First-principles data

With r2SCAN, we obtain for a Zn-for-Al substitution in H-phase Ti₂AlN (1 in 8) a mean density of states in a window of roughly ±0.4 eV centred on E_F of 0.433 states/eV per atom. Calculations on a Si-for-Sb substitution (site 6 of 6) in trigonal Ga₅AlSb₆ in No. 156 (1 in 18) with r2SCAN yield a computed largest E_g near the Fermi energy of 0.560 eV and a computed highest occupied to lowest unoccupied eigenvalue gap of 0.000 eV. With r²SCAN+SOC, we obtain for a (112̄0) slab of hexagonal SrAlGe in No. 187 (12.9 Å film) an E_vac − E_F of 3.75 eV. Calculations on rhombohedral CaHfO₂F₂ in No. 160 with SevenNet-0+D3(BJ) (machine-learned potential) yield a cell volume per atom of 12.2 Å³ per atom. Calculations on NbTiO4 in I-4m2 with PBEsol yield a mean density of states in a window of roughly ±0.2 eV centred on E_F of 0.583 states/eV per atom, a spin polarization near E_F of 52.23 % and a highest spin magnetic moment among all atomic sites of 0.290 μ_B. With LDA, we obtain for hexagonal HfCoGa in No. 189 (remark: doubtful: it includes the strain energy of another functional's geometry) a formation energy per atom of -0.63 eV/atom. Calculations on N substituting for C (next to 3 Si and 1 Ta) in TaSiC2 in P63mc (6.25% N) with PBEsol yield an a-axis lattice constant of 3.172 Å, a unit-cell edge length c of 11.12 Å, an avg. dopant–NN distance (4 neighbors) of 1.993 Å and a lattice volume change on a per-atom basis of -0.564 %. Calculations on a sheet of monoclinic TaSnSe₄ in No. 10 (1 layer) with LDA yield an E_vac − E_F of 5.59 eV. Calculations on a neutral As-on-Sb antisite (site 1 of 2) in Ga4AsSb3 in Amm2 (32-atom cell, from the pure elements) with PBEsol (remark: doubtful: it includes the strain energy of another functional's geometry) yield an energy of formation of -0.22 eV. With PBE, we obtain for a (001) film of cadmium (about 11 Å thick) an a-axis lattice constant of 3.191 Å, a mean nearest-neighbour distance of 3.176 Å and a separation of the outermost nuclei along the surface normal of 9.201 Å. With PBE, we obtain for a Sn-for-In substitution (site 2 of 2) in trigonal In₂GaP₃ in No. 156 (1 in 8) a computed largest E_g near the Fermi energy of 0.703 eV and a computed highest occupied to lowest unoccupied eigenvalue gap of 0.000 eV. With PBEsol, we obtain for the (10-10) surface of Y2CO in R-3m (6.0 Å film) a mean density of states in a window of roughly ±0.2 eV centred on E_F of 0.471 states/eV per atom. Calculations on a neutral Li vacancy (site 1 of 2) in rhombohedral Li₂ZrTeO₆ in No. 146 (40-atom cell) with r2SCAN yield a net spin magnetic moment per cell of 1 μ_B and a highest spin magnetic moment among all atomic sites of 0.118 μ_B. Calculations on HfSn2SSe5 in Cm with rev-vdW-DF2 yield a mean density of states in a window of roughly ±0.2 eV centred on E_F of 0.138 states/eV per atom. With r2SCAN, we obtain for a (001) slab of pyrite-type platinum diantimonide (12.9 Å film) an E_vac − E_VBM of 4.75 eV. Calculations on tetragonal Ba₂CaPbTi₄O₁₂ in No. 107 with PBEsol yield a ρ of 6.123 g/cm^3, a mean nearest-neighbour distance of 2.059 Å, an a-axis lattice constant of 5.543 Å, a unit-cell edge length c of 15.98 Å, a Pb–neighbour distance averaged over the 12 closest atoms of 2.769 Å and a Ca–neighbour distance averaged over the 12 closest atoms of 2.754 Å. Calculations on O substituting for S (site 3 of 3) in HfZrSe3S3 in Pm (1 in 12) with HSE06@PBE yield a computed largest E_g near the Fermi energy of 0.883 eV and a computed highest occupied to lowest unoccupied eigenvalue gap of 0.883 eV. With MACE-MPA-0 (machine-learned potential), we obtain for cubic Ta₁₂Ga₃Ge in No. 202 a bulk elastic modulus of 122 GPa. With revPBE, we obtain for MnP-type nickel germanide a mean density of states in a window of roughly ±0.2 eV centred on E_F of 0.271 states/eV per atom. Calculations on a neutral S antisite on the Ni site in tetragonal nickel cobalt sulfide in No. 141 (28-atom cell) with revTPSS yield a mean density of states in a window of roughly ±0.4 eV centred on E_F of 0.507 states/eV per atom. With RPBE, we obtain for trigonal CoNiCu in No. 156 (remark: doubtful: it includes the strain energy of another functional's geometry) a formation energy per atom of 0.11 eV/atom. Calculations on Ru substituting for Ni in L12 NiPt3 in Pm-3m (1 in 8) with r2SCAN (remark: doubtful) yield a ΔE_sub of 0.14 eV. With PBEsol, we obtain for Sn substituting for In in corundum-type In2O3 in R-3c (1 in 12) an a-axis lattice constant of 5.536 Å, a unit-cell edge length c of 14.57 Å, an avg. dopant–NN distance (6 neighbors) of 2.131 Å and a lattice volume change on a per-atom basis of 0.808 %. With PBEsol, we obtain for a N-for-C substitution (next to 4 Si) in trigonal WSiC₂ in No. 156 (1 in 16) a mean density of states in a window of roughly ±0.4 eV centred on E_F of 0.350 states/eV per atom.